a free-standing (201) film of 3 cation layers cut from antipolar orthorhombic (Pbca) ZrO2 (indexed on a 10.1 × 5.3 × 5.1 Å cell, bare) was studied in r2SCAN+rVV10 (remark: not checked against measurements; the film left that phase as it relaxed, and what it became depends on the search), where its cation interlayer distance d_1,2, counted from the surface and averaged over the two sides of the slab equals 1.644 Å. The point defect N<sub>C</sub> in C (Fd-3m, no. 227) (charge state -1, free-carrier scattering neglected) was studied in PBEsol (partly with r2SCAN force constants) + T-matrix and Boltzmann transport (remark: the same calculation in r2SCAN missed its lab check on dopants that give free carriers; from a small supercell, whose images affect the defect strongly), where its defect concentration at which κ<sub>latt</sub>(300 K) is 10% below its defect-free value equals 3.7e+18 per cm³ and its defect concentration at which κ<sub>latt</sub>(300 K) is 50% below its defect-free value equals 5.7e+19 per cm³. Within optB88-vdW//r2SCAN+rVV10, the reaction N-H* + MoOF4 → N-MoOF3* + HF at a full inhibitor layer of acetic acid (bound by AcOH + NH2* → C2H3O2* + NH3; 4.3 per nm²) on a-Si<sub>3</sub>N<sub>4</sub> slab terminated by NH<sub>2</sub> (4.3 nm⁻²) and NH (4.3 nm⁻²) (1.16 nm² supercell) (remark: not checked against measurements; its edge-sharing tetrahedra may be unusually reactive; one patch of a glass that a learned potential made; the slab has a lower form) is found to have a ΔE<sub>rxn</sub> (separated reactants → adsorbed products) of -0.71 eV and a reaction energy from the separated reactants to the separated products of -0.13 eV. the elementary step cyclo[C(C(CH)(CH<sub>2</sub>))CCHC(CH<sub>3</sub>)CHCH]* -> cyclo[C(C(CH)(CH<sub>2</sub>))CCHC(CH<sub>2</sub>)CHCH]* + H* on the Ru(10-15) surface was studied in r2SCAN+rVV10//rev-vdW-DF2 (remark: not checked against measurements), where its surface reaction energy ΔE, each adsorbate in its own cell equals -0.52 eV. Within r2SCAN with HSE06 band edges, the point defect Sn<sub>Al</sub> in alpha-AlF<sub>3</sub> (remark: this method missed its lab check) is found to have a max. stable charge state q of 1 e and a lowest thermodynamically stable charge state of -1 e. One H2 molecule in OSG network (SiCOH) of composition Si<sub>30</sub>C<sub>10</sub>O<sub>55</sub>H<sub>30</sub> with a third as many CH3 groups as silicon atoms (at rest in the lowest-energy site of one cell, centered 3.01 Å from the nearest atom of the pristine glass, shortest contact H–O 2.67 Å) was studied in r2SCAN+rVV10 (remark: the glass is a bond-switching model), where its q<sub>Bader</sub>(molecule) equals 0.00 e, its internuclear distance of the molecule's bond equals 0.746 Å, its greatest distance moved by any atom of the glass equals 0.05 Å and its host strain energy equals 0.00 eV. A Zn atom (neighbours O at 1.88, 1.95 and 2.01 Å; nearest metal In at 2.99 Å; 1.8 Å from the defect) at an O vacancy (charge +1; the missing O was bonded to 3 In and 1 Zn; nearest metals Zn at 1.8 Å, In at 2.0 Å, In at 2.3 Å, In at 2.5 Å and Ga at 3.6 Å) in amorphous InGaZnO4 was studied in LAK on r2SCAN geometries (remark: a learned potential made the glass; this form is never the stable one in HSE06), where its s-projected atomic spin population (PAW sphere) equals 0.034 electrons, its atomic p spin population (PAW sphere) equals 0.038 electrons and its n<sub>d</sub>↑ − n<sub>d</sub>↓ in the atom's PAW sphere equals 0.006 electrons. An In atom (with a share of the trapped electrons; neighbours O at 2.19, 2.20, 2.30, 2.32 and 2.32 Å; nearest metal In at 3.04 Å; 2.42 Å from the defect) at interstitial H (charge -1; as a hydroxyl; nearest metals In at 2.3 Å, Zn at 2.3 Å, In at 2.4 Å, In at 2.5 Å and In at 2.9 Å) in non-crystalline In-Zn oxide of metal composition In:Zn = 2:1 was studied in r2SCAN meta-GGA (remark: such values missed their lab check, which had only other elements; a learned potential made the glass; it may ionize in a larger cell; metals trap two of the electrons, and in HSE06 such forms are almost never as stable as charge +1; includes a lasting rearrangement of the glass; the sign means little, as η is near 1), where its ¹¹⁵In quadrupolar coupling constant C_Q equals 152 MHz and its η<sub>Q</sub> equals 0.81. Within r2SCAN ΔSCF on r2SCAN+rVV10 geometries, an O atom (bonded to 2 Si of the surface; one of 2 alike) of reacted O2 (split into 2 × O (on Si)) on bare CoSi2(111), ending in a Si-Co-Si trilayer (coverage 0.91 per nm²) (remark: not checked against measurements; other products may be lower) is found to have an E<sub>B</sub>(O 1s) + Φ(adsorbate-free surface) − E<sub>B</sub>(O 1s of O bonded to 2 H in gas-phase H<sub>2</sub>O) of -4.44 eV, an initial-state O 1s CLS vs O bonded to 2 H in H<sub>2</sub>O(g), after adding Φ of the adsorbate-free surface of 0.75 eV and a core-hole relaxation component of the oxygen 1s binding energy shift relative to O bonded to 2 H in an isolated H<sub>2</sub>O molecule, vacuum-aligned by adding the work function of the adsorbate-free slab of -5.19 eV. An O atom (bonded to 3 In; 2.48 Å from the defect) at an O vacancy (charge +2; the missing O was bonded to 3 In and 1 Zn; nearest metals In at 2.4 Å, In at 2.4 Å, In at 2.4 Å, Zn at 2.9 Å and In at 3.2 Å) in In-Ga-Zn oxide (amorphous, 3:1:2 metal atomic ratio) was studied in r2SCAN meta-GGA (remark: not checked against measurements; a learned potential made the glass; without the cell's charged background, about 0.2 eV higher per unit of positive charge; with the core hole its sign may differ), where its initial-state O 1s core-level shift (CLS) from the mean O binding energy in the defect-free film equals 0.02 eV and its initial-state ΔBE(O 1s) vs. the same atom without the defect equals 0.73 eV. Within r2SCAN+rVV10, a polar Pca2_1 HfO<sub>2</sub>(001) slab between the (111) faces of two platinum electrodes shorted together (8 cation planes thick, fcc Pt strained to fit the film, abrupt single-domain model, polarization counted from cubic fluorite, at the interface that the polarization points toward) (remark: not checked against measurements; the electrode is strained by up to 6.2%; an electrode reconstructed) is found to have an interface distance d from the film's terminal cations to the electrode's first atomic layer of 2.36 Å, a buckling of the interfacial electrode plane of 0.01 Å, an electrode Bader charge (half nearest the interface) of -2.74 e/nm², an average net charge on the film's outermost oxygen atoms from Bader analysis of -1.18 e and a maximum protrusion of film oxygen beyond the film's outermost cations of 0.19 Å. The H<sub>i</sub>–V<sub>O</sub> center in α-Al<sub>2</sub>O<sub>3</sub> (charge -3, C1 symmetry, local vibrational mode: the highest of 3) was studied in HSE06 at r2SCAN's lattice, where its vibrational frequency in the harmonic approximation equals 1956 cm^-1. The reaction HF(g) → HF(surface, split or whole) on fluorinated bixbyite In<sub>2</sub>O<sub>3</sub>(111) (3.4 bridging F/nm²) after adsorption of 4.5 HF/nm² (1.78 nm² surface cell) was studied in HSE06//r2SCAN+rVV10 (remark: not checked against measurements; a rebuilt layer, which a real surface needn't reach), where its cumulative average reaction energy up to this coverage, starting from zero equals -1.09 eV and its coverage-averaged reaction energy, 3.4 nm⁻² → this coverage equals -1.09 eV. Within r2SCAN meta-GGA, the point defect C<sub>N</sub> in ordered In<sub>0.125</sub>Al<sub>0.875</sub>N (Cm, no. 8) (ordered alloy, Wyckoff position 2a, coordinated by 4 Al at an average distance of 1.92 Å) (remark: the spin is unsure) is found to have a number of unpaired electrons in the +4 charge state of 1, a number of unpaired electrons in the +3 charge state of 0.0, a number of unpaired electrons in the +1 charge state of 2, a number of unpaired electrons in the 0 charge state of 1 and a number of unpaired electrons in the -1 charge state of 0.0. Within r2SCAN-D4//PBE0-D3(BJ), the gas-phase reaction MoCl4(thf)2 + SiH4 → MoHCl3(thf)2 + SiH3Cl (thf: tetrahydrofuran) (remark: not checked against measurements) is found to have a reaction enthalpy at 298 K of 45.2 kJ mol⁻¹. Within transition-state theory with Eckart tunneling on ωB97M-V//ωB97X-D3(BJ), the gas-phase reaction HfCp2Cl2 + SiH(OSiH3)3 → Hf(Si(OSiH3)3)Cp2Cl + HCl (second reactant: a molecular model of a hydride; surface modeled: silica) (remark: not checked against measurements) is found to have a log10 k at 100 °C (high-pressure limit, k in cm³ molecule⁻¹ s⁻¹) of -44.9, a log10 k at 200 °C (high-pressure limit, k in cm³ molecule⁻¹ s⁻¹) of -39.0, a log10 k at 300 °C (high-pressure limit, k in cm³ molecule⁻¹ s⁻¹) of -35.0 and a log10 k at 400 °C (high-pressure limit, k in cm³ molecule⁻¹ s⁻¹) of -32.2. Within B2GP-PLYP-D3(BJ)//ωB97X-D3(BJ), H⁺ fragment ion production via e⁻ + CrO<sub>2</sub>H<sub>2</sub> → CrO<sub>2</sub>H + H⁺ + 2e⁻ in the gas phase (remark: not checked against measurements; the double hybrid and the other functionals disagree; spin-contaminated) is found to have a thermochemical threshold at 0 K of 18.04 eV. the gas-phase abstraction pathway from SiH<sub>2</sub>Cl<sub>2</sub> + CH<sub>3</sub> to SiHCl<sub>2</sub> + CH<sub>4</sub> was studied in ωB97X-D3(BJ), where its internuclear separation of the reacting Si–H bond in the first reactant equals 1.47 Å, its Si–H Mayer bond order in the first reactant (reacting bond) equals 0.94 and its first reactant's Hirshfeld charge on silicon equals 0.35 e. Within ωB97M-V//ωB97X-D3(BJ), the gas-phase ion-pair formation e⁻ + Si(vinyl)F2 → SiF2⁻ + C2H3⁺ + e⁻ (remark: not checked against measurements) is found to have a thermochemical threshold at 0 K of 10.18 eV. Within optB88-vdW//rev-vdW-DF2, the CHC/Co(0001) adsorption system (remark: the same calculation in rev-vdW-DF2 missed its lab check) is found to have a formation energy referenced to gas-phase CH<sub>4</sub> and H<sub>2</sub> of 2.45 eV. Within transition-state theory on optB88-vdW//r2SCAN+rVV10, the reaction [C6H6N]* + Hf(MeCp)2Me2 → Me* + [C6H6N]Hf(MeCp)2Me (Hf(MeCp)2Me2 = dimethylbis(methylcyclopentadienyl)hafnium) at a full inhibitor layer of aniline (bound by aniline + OH* → C6H6N* + H2O; 4.2 per nm²) on amorphous HfO<sub>2</sub> surface bearing 6.7 OH groups per nm² (surface cell area 1.19 nm², p = 10 Pa) (remark: not checked against measurements; a higher saddle may lie on the way; from a constrained structure, not a true saddle; one patch of a glass that a learned potential made; with estimated vibrations) is found to have a log10 of the reverse rate constant in s⁻¹ at 250 °C of -9.3 and a log10 of the reaction probability per impingement at T = 250 °C of -20.7. a shorted BaTiO<sub>3</sub> FeCAP (P4mm phase, (001) orientation) with RuO<sub>2</sub>-terminated SrRuO<sub>3</sub>(001) on both sides (17 cation planes thick, ending in BaO, at -1% biaxial strain, cubic perovskite SrRuO3 strained to fit the film, abrupt single-domain model, at the interface that the polarization points toward) was studied in r2SCAN+rVV10 (remark: not checked against measurements), where its interfacial O–Ru contact density (O in the film, Ru in the electrode) equals 6.5 per nm², its minimum O(film)–Ru(electrode) interatomic distance d<sub>min</sub> equals 2.09 Å, its interatomic distance averaged over O(film)···Ru(electrode) contacts equals 2.09 Å, its interfacial Ba–O contact density (Ba in the film, O in the electrode) equals 26.0 per nm², its minimum Ba(film)–O(electrode) interatomic distance d<sub>min</sub> equals 2.79 Å and its interatomic distance averaged over Ba(film)···O(electrode) contacts equals 2.79 Å. amorphous InGaZnO with metal composition In:Ga:Zn = 2:1:1 in atomic ratio was studied in G₀W₀@r2SCAN (remark: a learned potential made the glass; larger cells give narrower gaps), where its calculated bandgap with tail states included equals 2.69 eV. Within r2SCAN+rVV10, one Ne atom in Si<sub>27</sub>C<sub>18</sub>O<sub>45</sub>H<sub>54</sub> model of organosilicate glass (SiCOH) with a methyl-to-silicon ratio of 2:3 (at rest in the lowest-energy site of one cell, centered 2.25 Å from the nearest atom of the pristine glass, shortest contact Ne–H 2.54 Å) (remark: the glass is a bond-switching model) is found to have a highest harmonic eigenfrequency of the guest with the glass immobilised of 80 cm^-1, a 2nd highest harmonic frequency of the guest (host atoms fixed) of 60 cm^-1 and a rigid-host harmonic frequency ω of guest mode 3 (in descending order of frequency) of 50 cm^-1. the aqueous cleavage of the Si-Si bond of SiF-Si across the dimer of a nine-atom cage cut from Si(100) and capped with H (a cluster model of silicon) by F⁻ (3 additional explicit H₂O, etchant at 1 mol L⁻¹, alternative pathway (associative) rather than the lowest found) was studied in ωB97M-V/SMD//B3LYP-D4 (remark: this method missed its lab check; rough, as a constrained structure stands in for a saddle), where its maximum Gibbs energy rise from the reactants or any minimum to a later transition state at 25 °C equals 42.3 kJ mol⁻¹. Within r2SCAN+rVV10, the reaction H* + H* → H2(g) (recombinative desorption) at two bonded surface atoms (Al-H and N-H) on otherwise clean AlN(10-10) (1.23 nm² cell) is found to have a transition-state interatomic distance of the H–H bond made in the reaction of 0.93 Å, a R(Al-H) in the transition-state geometry, bond broken of 1.83 Å, a R(N-H) in the transition-state geometry, bond broken of 1.58 Å and a lower bound on the imaginary frequency of the transition state of 921 cm^-1. Within scalar-relativistic CCSD(T), the sodium–tin neutral-atom pair in isolation (lowest state found, E(AB) − E(A) − E(B)) (remark: not checked against measurements) is found to have a potential energy of interaction with the atoms 0.25 Å apart of 6110.9 eV, a potential energy of interaction with the atoms 0.3 Å apart of 4037.1 eV, a potential energy of interaction with the atoms 0.35 Å apart of 2818.1 eV, a potential energy of interaction with the atoms 0.4 Å apart of 2015.1 eV, a potential energy of interaction with the atoms 0.45 Å apart of 1453.7 eV and a potential energy of interaction with the atoms 0.5 Å apart of 1066.4 eV. Ni_5 cluster adsorbed on W(110) (lowest-energy 3D or upright configuration) was studied in r2SCAN+rVV10, where its shortest Ni-Ni internuclear distance in the cluster equals 2.28 Å, its minimum distance to surface W atoms equals 2.38 Å, its Σq_Bader over the cluster atoms equals -1.38 e, its cluster net spin magnetic moment from Hirshfeld analysis equals 1.2 Bohr magnetons and its adhesion energy of the cluster to the support, without cluster relaxation energy (positive = attractive) equals 13.44 eV. Within r2SCAN+rVV10, gadolinium substituted on the hafnium site at the 180° domain wall on (110) in ferroelectric Pca2_1 Hf<sub>0.5</sub>Zr<sub>0.5</sub>O<sub>2</sub> (with the tetragonal pattern reversed and the polar layers in register, cations ordered in planes that alternate along c, charge -1, defect at (0.5, 0.5, 0) of the non-polar parent's cell, one defect per 74 Å² of wall) is found to have a smallest Gd bond length, most stable domain-wall configuration of 2.17 Å, a Bader charge on Gd at the lowest-energy domain-wall site of 2.20 e, a smallest Gd bond length, lower-energy domain of 2.17 Å and an AIM charge of Gd (Bader partitioning) in the domain of lowest energy of 2.20 e. MoP<sub>2</sub> (Cmc2<sub>1</sub>, no. 36) was studied in rev-vdW-DF2, where its V/N equals 15 A^3/atom. Within ωB97M-V//ωB97X-D3(BJ), the gas-phase dissociative electron attachment e⁻ + CF3CH2CHF2 → CHF2CH2CF2⁻ + F (parent molecule: 1,1,1,3,3-pentafluoropropane) (remark: not checked against measurements) is found to have a thermochemical threshold at 0 K of 4.11 eV. Within RPBE on r2SCAN geometries, Li diffusion via vacancies in Ti<sub>2</sub>N (P4<sub>2</sub>/mnm, no. 136) (Ti sublattice, paired with V_Ti, rich limits at the elemental references or the onset of spontaneous vacancy formation, other compounds not considered) (remark: the same calculation in r2SCAN missed its lab check; diffusion in real samples may be far faster) is found to have a diffusion activation energy at the equilibrium vacancy concentration under Ti-rich conditions of 5.40 eV and a diffusion activation energy at the equilibrium vacancy concentration under N-rich conditions of 3.63 eV.